Task: estimate the r²SCAN result for a copper atom occupying a palladium lattice site (8-fold site) in Pd4Ti3 (space group R-3) (1 out of 16).
Answer: substitution energy 0.86 eV

Task: estimate the PET-OMat-S (machine-learned potential) result for a neutral Au vacancy (next to 10 Au and 2 Ti) in TiAu8 (space group I4/mmm) (27-atom cell, Au-rich).
Answer: ΔE_f 0.65 eV